Calculated properties

When the cleavage of the Si–Cl bond in Si(SiH3)3–Cl (a cluster model of halogen-etched silicon) by H3PO4 in aqueous solution (3 additional explicit water molecules, 1 M etchant, associative mechanism) is calculated with ωB97M-V/C-PCM//B3LYP-D4 (remark: this method missed its lab check; the change with temperature is unreliable; rough, as its top isn't a saddle), the log10 of the Eyring rate per bond in s⁻¹ (80 °C, 1 mol/L of etchant) is 3.4 and the log10 of the Eyring rate per bond in s⁻¹ (160 °C, 1 mol/L of etchant) is 3.1.
We ran r²SCAN on an O atom (bonded to 2 Ga and 1 Zn; to 2 Ga and 2 Zn without the defect; 1.77 Å from the defect) at interstitial H (charge +1; as a hydroxyl; nearest metals Ga at 2.3 Å, Ga at 2.3 Å, Zn at 2.4 Å, Ga at 2.7 Å and Zn at 3.0 Å) in a-GaZnO (Ga:Zn = 1:1) (remark: not checked against measurements; a learned potential made the glass; includes a lasting rearrangement of the glass; without the cell's charged background, about 0.2 eV higher per unit of positive charge; with the core hole its sign may differ) and found that its initial-state O 1s binding-energy shift (relative to its element's mean in the defect-free film) is -0.12 eV and its initial-state O 1s binding-energy shift (relative to the same atom without the defect) is -0.19 eV.
When interstitial H near the interface of SiO2 on Si0.5Ge0.5(001) strained to Si (0.9 Å into the amorphous SiO2 from interface 2, bonded to 1 O at charge +1, bonded to 1 Si at charge -1, Fermi level at the VBM of Si0.5Ge0.5, against H2 molecules) is calculated with HSE (remark: one site in one model; not checked against measurements), the formation energy (charge +1) is 1.02 eV and the formation energy (charge -1) is 1.72 eV.
When Al replacing Hf next to Lu replacing Hf in monoclinic HfO2 in P21/c (charge -1, spin 1/2, about C1 symmetry, nucleus: Al with 6 O at 1.85 to 2.16 Å, part of the defect, 1.89 Å from the atom with the most spin) is calculated with HSE (remark: this charge is never the stable one; the isotropic part lacks core polarization), the principal ²⁷Al hyperfine value (smallest in size) is -12.0 MHz, the principal ²⁷Al hyperfine value (middle in size) is -14.2 MHz and the principal ²⁷Al hyperfine value (largest in size) is -14.8 MHz.
When Na replacing In in ZnInGaO4 in R3m (ordered structure, neutral defects, concentration 1 × 10²⁰ cm⁻³, directionally averaged) is calculated with r2SCAN + T-matrix and Boltzmann transport (remark: this method missed its lab check; the real, disordered material conducts heat much less well), the lattice thermal conductivity at 200 K is 23.9 W/(m K), the lattice thermal conductivity at 400 K is 12.3 W/(m K) and the lattice thermal conductivity at 600 K is 8.38 W/(m K).
We ran DD-PBE0 on HSE06 geometries on Mg on Hf's site next to a vacancy of O in HfZrO4 in Pc (polar orthorhombic phase, Hf and Zr in alternate (001) planes, charge -1, spin 1/2, on the O site with 2 Hf and 1 Zr at a mean 2.11 Å, about C1 symmetry, nucleus: Zr with 7 O at 2.04 to 2.28 Å, 3.54 Å from the atom with the most spin) and found that its quadrupole coupling eQVzz/h of ⁹¹Zr is 22.7 MHz and its net spin on the atom (in its Voronoi cell) is 0.008 electrons.
When Y migration along the fcc Ir Σ11 (113)[1-10] symmetric tilt GB is calculated with GGA-PBEsol (remark: the same calculation in r2SCAN missed its lab check), the energy of the substitutional Y above the most stable state of Y there is 0.28 eV and the energy of the pair of substitutional Y and a vacancy on Ir sites above the most stable state of Y there is 0.00 eV.
When gaseous InS (name: indium monosulfide) is calculated with binary-encounter-Bethe (BEB) theory on G0W0 levels//ωB97X-D3(BJ) (remark: not checked against measurements), the total electron-impact ionization cross section at 10 eV is 0.585 Å², the total electron-impact ionization cross section at 12 eV is 1.76 Å², the total electron-impact ionization cross section at 15 eV is 3.47 Å², the total electron-impact ionization cross section at 20 eV is 5.48 Å², the total electron-impact ionization cross section at 30 eV is 7.76 Å² and the total electron-impact ionization cross section at 50 eV is 9.19 Å².
We ran HSE06 ΔSCF on r2SCAN geometries on Nb replacing Mo next to O replacing S in 2H-MoS2 (2H polytype, at the measured lattice, charge -1, atom: Nb with 1 O at 2.08 Å and 5 S at 2.44 to 2.45 Å, part of the defect) (remark: such values missed their lab check, which had only other elements) and found that its core-level Nb 3d binding-energy shift (relative to Nb on Mo's site at charge -1) is 0.26 eV.
We ran HSE on a germanium vacancy close to the Ge(001)/HfO2 interface (interface 1: upper (001) face of Ge next to HfO2, distance into Ge: 1.8 Å, site coordination: 4 Ge) (remark: one site in one model; one charge is only metastable; the defect moves or rebonds away from this site; includes a wider rearrangement of the stack; not converged with the cell's size; this method missed its lab check; includes rebonding) and found that its vertical level above valence band of Ge (charge +1 to +2) is 0.01 eV, its relaxation energy after the vertical transition (charge +1 to +2) is 1.08 eV and its mass-weighted displacement ΔQ between the charge states (+2/+1) is 24.4 amu^½ Å.
We ran harmonic transition-state theory on optB88-vdW//rev-vdW-DF2 on SiH2I2* → SiH2I* + I*, Ni/Si-terminated NiSi(111), 1.9 acac nm⁻² precoverage (1.54 nm² cell, acac: acetylacetonate) (remark: the same calculation in rev-vdW-DF2 missed its lab check on clean surfaces' barriers; no saddle was found on the path) and found that its log10 of the forward rate constant in s⁻¹ (200 °C) is 11.3, its log10 of the forward rate constant in s⁻¹ (300 °C) is 11.7, its log10 of the forward rate constant in s⁻¹ (400 °C) is 11.9 and its log10 of the backward rate constant in s⁻¹ (300 °C, per site at unit coverages) is 1.5.
When the reaction N-SiF3* + NH3 → N-SiF2(NH2)* + HF (co-reactant's ligand exchange; following N-H* + SiF4 → N-SiF3* + HF; the grafted Si is bonded to one NH of the surface) on β-Si3N4(0001) (NH2: 6.0/nm², NH: 6.0/nm²) (computational cell spanning 1.50 nm^2) is calculated with rev-vdW-DF2//r2SCAN+rVV10 (remark: r2SCAN+rVV10 missed its lab check on barriers), the activation barrier (from the adsorbed state) is 0.76 eV, the transition-state energy (relative to the separated reactants) is 0.27 eV, the reverse barrier (from the adsorbed products) is 0.25 eV and the overall barrier (largest rise from any state to a later one, desorption included) is 1.32 eV.
When an isolated Mo atom dissolved in a-SiOₓ of composition x = 1.75 (charge state q = +2, lowest-energy site per supercell, averaged over supercells) is calculated with r²SCAN (remark: this method missed its lab check; the glass is a bond-switching model), the distance from Mo to its nearest atom is 2.15 Å.
We ran HSE06-D3(BJ)//r2SCAN+rVV10 on the reaction Hf(NMe2)3* + F* → Hf vacancy + HfF(NMe2)3(g) at a top Hf atom (originally bonded to 6 F) on amorphous HfF4 (1.39 nm² cell) (remark: not checked against measurements; a state may be metastable; one site of one small amorphous model) and found that its desorption energy of the etch product is 3.04 eV.
When an F atom (bonded to Mo; F-Mo 1.85 Å) of intact adsorbed MoF6 on bare Al(111) (coverage 0.91 per nm²) is calculated with r2SCAN+rVV10 (remark: at best metastable, as a reacted form is lower), the height above the adsorbate-free surface's top heavy atom is 4.0 Å.
We ran r2SCAN-D4//ωB97X-D3(BJ) on the formation of MoH(CH3O)Br4 from MoBr4 and CH3OH by gas-phase oxidative addition (remark: the same calculation in ωB97M-V missed its lab check on activation energies; spin-contaminated) and found that its activation enthalpy at 298 K (from separated reactants, singlet path) is 151.4 kJ/mol.
We ran PBE0-D3(BJ)/SMD//B3LYP-D4 on the aqueous cleavage of the Zn-Te bond of Zn(OH)(H2O)2-TeH (a cluster model of ZnTe) by HF (3 further explicit waters, etchant at 1 mol/L, a path on which the metal first binds the new group) (remark: this method missed its lab check; a structure keeps a stray imaginary mode; includes the metal's uptake of water; the metal may hold too few waters) and found that its Gibbs energy of the second transition state relative to the separated reactants (Zn-Te breaks, 25 °C) is 14.2 kJ/mol.
When a substrate-free layer, 1.82 nm thick, parallel to the (001) plane of HfSi2 in Cmcm (10-atomic-layer film with current flowing along [100] at 300 K) is calculated with PBEsol + non-self-consistent spin-orbit coupling on rescaled r2SCAN geometries (remark: not checked against measurements), the ballistic conductance per width (Fermi level shifted by -0.2 eV) is 7.64 G₀/nm, the ballistic conductance per width (Fermi level shifted by -0.1 eV) is 6.95 G₀/nm, the ballistic conductance per width (Fermi level shifted by +0.1 eV) is 4.84 G₀/nm and the ballistic conductance per width (Fermi level shifted by +0.2 eV) is 3.71 G₀/nm.
We ran r²SCAN on Al diffusion by exchange with a vacancy in Pd2Si in P-62m (substituting for Pd, as a complex with a vacant Pd site) and found that its Bader charge of Al (at the transition state) is 1.98 e, its magnetic moment of Al (at the transition state) is 0 μB, its relaxation volume (at the transition state) is 2.4 Å³, its shortest Al-Pd distance (at the transition state) is 2.43 Å and its shortest Al-Si distance (at the transition state) is 2.65 Å.
When a substitutional Pt dopant in W in Pm-3n (lowest-energy inequivalent site) is calculated with r²SCAN (remark: not checked against measurements), the solution energy (against bulk Pt) is -0.28 eV.
We ran harmonic transition-state theory on rev-vdW-DF2 on the reaction Ru(CH2C(CH)CH2)(CO)3* → Ru(CO)3* + CH2C(CH)CH2* on Ru(0001) precovered with 12.6 O per nm² (periodic surface cell of 1.59 square nanometres) (remark: this method missed its lab check on clean surfaces' barriers; the barrier may be too high, as the path starts above the reactants' lowest state) and found that its log10 of the forward rate constant in s⁻¹ (200 °C) is 0.2, its log10 of the forward rate constant in s⁻¹ (300 °C) is 2.4, its log10 of the forward rate constant in s⁻¹ (400 °C) is 3.9 and its log10 of the backward rate constant in s⁻¹ (300 °C, per site at unit coverages) is -4.0.
We ran r²SCAN on a Ti vacancy defect in antiferrodistortive SrTiO3 (net spin moment: 1 μB for charge -1, 0 μB for charge -2, metastable defect configuration for charge -2) (remark: one charge is never the lowest (negative U); depends on the cell's size; may include a distortion of the host itself; such values missed their lab check) and found that its effective phonon energy (charge -1, along the -1/-2 configuration coordinate) is 27 meV, its relaxation energy (charge -2, from the geometry of charge -1) is 1.35 eV, its Huang Rhys factor (charge -2, from the geometry of charge -1) is 37 and its effective phonon energy (charge -2, along the -1/-2 configuration coordinate) is 31 meV.
We ran HSE06 on r2SCAN geometries on a Ga atom (bonded to 4 O; to 5 O without the defect; 2.07 Å from the defect) at an O vacancy with two H 2.2 and 4.7 Å away (charge +2; as one H on metal and a hydroxyl; the missing O was bonded to 2 In, 1 Ga and 1 Zn; the metals nearest to the vacant site are Zn at 2.0 Å, Ga at 2.1 Å, In at 2.5 Å, In at 2.9 Å and Ga at 3.2 Å) in amorphous In-Ga-Zn-O (In:Ga:Zn = 1:2:1) (remark: such values missed their lab check; a learned potential made the glass) and found that its quadrupole coupling C_Q of ⁷¹Ga is 14.1 MHz.
When C on the Si site next to P replacing Si in 4H-SiC (4H polytype, charge 0, spin 1/2, on the quasi-cubic site of Si and the quasi-cubic site of Si, about C1 symmetry, nucleus: P with 4 C at 1.71 to 1.84 Å, part of the defect, 3.53 Å from the atom with the most spin) is calculated with HSE (remark: this charge is never the stable one), the net spin on the atom (in its Voronoi cell) is 0.004 electrons and the net d spin on the atom (in its PAW sphere) is 0.003 electrons.
We ran r2SCAN ΔSCF on r2SCAN+rVV10 geometries on a Ti atom (in C8H25N4Ti; bonded to 4 N, and to O of the surface) of reacted Ti(NMe2)4 (turned into C8H25N4Ti (with H from the slab, on O)) on hydroxylated anatase TiO2 (001) facet with 4.7 singly coordinated OH groups per nm² (surface coverage 0.78 nm⁻²) (remark: its lab check passed, but had no case like this; the real surface's full reconstruction is left out; other products may be lower; less sure for a transition metal in a compound) and found that its core-level Ti 2p3/2 binding-energy shift (relative to the substrate's own line) is -1.71 eV, its initial-state part of the Ti 2p3/2 shift (relative to the substrate's own line) is -1.67 eV and its final-state (screening) part of the Ti 2p3/2 shift (relative to the substrate's own line) is -0.04 eV.
We ran PBEsol ΔSCF on r2SCAN+rVV10 geometries on a Zr atom (in C9H17N2Zr; bonded to 2 N and 5 C, and to Si of the surface) of the adsorbed product of the step Si-H* + ZrCp(NMe2)3 → Si-Zr(C5H5)(NMe2)2* + HNMe2 on H/Si0.5Ge0.5(100)-(2×1) with two H per dimer, one on each atom (surface coverage 0.82 nm⁻²) (remark: its lab check passed, but had no case like this; one random arrangement of the alloy; its calibration, in a metal, may not carry over; the product may have lower forms; less sure for a transition metal in a compound) and found that its core-level Zr 3d5/2 binding energy (from the vacuum level of the adsorbate-free surface, calibrated to one measured line) is 184.90 eV.
We ran DD-r2SCAN on Fe on Ga's site in CuAu-I ordered InGaAs2 in P-4m2 (net spin 5 μB at charge 0 and 4 μB at charge -1) (remark: such values missed their lab check) and found that its emission width at 0 K (hole capture at charge -1) is 0.10 eV.
When Hg replacing Ga in beta-Ga2O3 (charge +1, spin 1, on the Ga site with 6 O at a mean 2.00 Å, about Cs symmetry, nucleus: Ga with 6 O at 1.92 to 2.08 Å, 3.14 Å from the atom with the most spin, mean of 2 alike) is calculated with DD-PBE0 on HSE06 geometries, the quadrupole coupling eQVzz/h of ⁶⁹Ga is 5.72 MHz and the net spin on the atom (in its Voronoi cell) is -0.004 electrons.
We ran RPBE on diffusion of the pair of substitutional Ti and a vacancy on Si sites along the (211) twin boundary in C11b MoSi2 (remark: not checked against measurements) and found that its segregation energy from the same defect in bulk MoSi2 (negative if bound) is -1.92 eV.
When an O vacancy with added NH near the interface of amorphous SiO2 on amorphous InGaZnO4 (at a depth of 1.3 Å in amorphous InGaZnO4 from interface 1) is calculated with TASK (remark: one site in one model; a metastable level in HSE06; the glass itself may hold the carrier; the passivant doesn't stay bonded at the defect; the defect moves or rebonds away from this site; an unsure charge correction; the same calculation in HSE06 missed its lab check), the transition level above valence band of amorphous InGaZnO4 (+6/+5) is 0.27 eV.
We ran r2SCAN+rVV10//rev-vdW-DF2 on BH2 adsorbed on Rh(111) precovered with 2.5 Me-amd per nm² (1.57 nm² cell, Me-amd: N,N'-dimethylacetamidinate) (remark: the same calculation in rev-vdW-DF2 missed its lab check on clean surfaces; the slab's lower magnetic state isn't used; the clean surface's cell may differ in width) and found that its change in adsorption energy from the clean surface (positive if weaker) is 0.02 eV.
We ran ωB97M-V/SMD//B3LYP-D4 on the aqueous cleavage of the Si-O bond of Si(CH3)F2-OSiH3 (a cluster model of a low-k organosilicate) by HF with H3O⁺ (3 further explicit waters, etchant at 1 mol/L, its parts already together, associative path) (remark: this method missed its lab check) and found that its electronic energy of the reactant complex relative to the separated reactants is -19.7 kJ/mol, its electronic energy of the first transition state relative to the separated reactants (Si-F forms and H transfer) is -6.7 kJ/mol, its electronic energy of the first intermediate relative to the separated reactants (adduct) is -18.8 kJ/mol, its electronic energy of the second transition state relative to the separated reactants (2 H transfers) is -5.8 kJ/mol, its electronic energy of the second intermediate relative to the separated reactants (adduct) is -18.5 kJ/mol and its electronic energy of the third transition state relative to the separated reactants (Si-O breaks) is -16.4 kJ/mol.